{"compound": "LuMn₆Se₈", "space_group": "Fm3̄m", "method": "hybrid DFT (HSE06)", "remark": "not the ground state", "net spin moment [μB/atom]": 1.93}
{"compound": "C₉H₁₄Br₆N₂O₄", "space_group": "P2₁", "system": "on the lattice of C9H14Cl6N2O4", "method": "HSE06+D3(BJ)", "calculated VBM–CBM gap [eV]": 4.27}